Computed values

We ran r2SCAN+rVV10 on tetragonal (P42/nmc) HfO2 with La on 12.5% of the cation sites and compensating vacancies on 3.12% of the O sites, with the dopants clustered on neighbouring sites (variable-cell relaxation to zero stress, Hf28La4O62 supercell) (remark: this method missed its lab check; the tetragonal cell is distorted, and is tetragonal only on average) and found that its tr(ε^S)/3 (static, relative) is 27.1, its lowest principal static dielectric constant at constant strain is 22.5, its ε_2^S (static, ε_1^S ≤ ε_2^S ≤ ε_3^S, principal values) is 26.9 and its maximum principal value of the clamped static dielectric tensor (constant strain) is 31.9. When a Mg–C defect pair (Mg_Zr–C_O) in monoclinic ZrO2 [P21/c] (charge +2, on the O site with 3 Zr at 2.05 to 2.16 Å, atom: C with 2 O at 1.31 to 1.34 Å, 1 Mg at 2.35 Å and 2 Zr at 2.43 to 2.65 Å, part of the defect) is calculated with r2SCAN ΔSCF (remark: such values missed their lab check), the initial-state term of ΔE_B(C 1s) (reference: interstitial C, defect charge +4) is -3.21 eV. When an In atom (bonded to 4 O; 3.78 Å from the defect) at interstitial H (charge -1; as H on metal; nearest metals Ga at 1.8 Å, In at 1.8 Å, In at 2.9 Å, Ga at 3.0 Å and Ga at 3.3 Å) in amorphous In-Ga oxide (In:Ga = 2:1) is calculated with r2SCAN (remark: such values missed their lab check, which had only other elements; a learned potential made the glass; usually not the lowest form at this charge), the ¹¹⁵In quadrupolar coupling constant C_Q is -329 MHz and the quadrupolar asymmetry is 0.57. We ran r2SCAN on an O atom (bonded to 1 In, 1 Ga and 1 Zn; to 1 In, 2 Ga and 1 Zn without the defect; 3.63 Å from the defect) at interstitial H (charge +1; as a hydroxyl; nearest metals Zn at 2.5 Å, Ga at 2.5 Å, In at 2.6 Å, Zn at 2.6 Å and In at 2.9 Å) in InGaZnO4 (amorphous) (remark: such values missed their lab check; a learned potential made the glass; includes a lasting rearrangement of the glass) and found that its ¹⁷O quadrupolar coupling constant C_Q is -3.09 MHz and its quadrupolar asymmetry is 0.19. We ran r2SCAN+rVV10 on a periodic (001) heterostructure of alternating B1-phase MgO and BeO layers (period of 7 + 1 cation layers, stress-free P21 structure, a ≤ b in pseudocubic notation) (remark: not checked against measurements; functionals give different space groups) and found that its lattice parameter a is 4.191 Å, its unit-cell edge length b is 4.197 Å, its lattice constant c is 4.119 Å, its volume per f.u. is 18.12 Å^3 and its largest absolute difference between a cell angle and 90° is 0.5 deg. We ran DD-r2SCAN on Ag on Hf's site in monoclinic HfO2 [P21/c] (net spin 1 μB at charge -2 and 0 μB at charge -3) and found that its trap level E_t − E_v (−3/−2) is 3.42 eV and its trap depth E_c − E_t (−3/−2) is 3.16 eV. We ran binary-encounter-Bethe (BEB) theory on Hartree-Fock orbitals with an ωB97M-V threshold on gaseous W(CO)2(N2) (name: dicarbonyl(dinitrogen)tungsten) (remark: not checked against measurements; Hartree-Fock's electronic state may differ from DFT's) and found that its maximum of the total ionization cross section σ_ion(E) for electron collisions is 14.9 Å² and its electron kinetic energy at the ionisation cross-section peak (E_peak) is 78 eV. We ran HSE06 on P21/c HfO2 with 9.38% of the cations replaced by Zn, charge-balanced by O vacancies at 4.69% site concentration (no applied stress, one SQS realization with cell contents Hf29Zn3O61) (remark: not checked against measurements) and found that its calculated VBM–CBM gap (counting any defect levels) is 5.20 eV.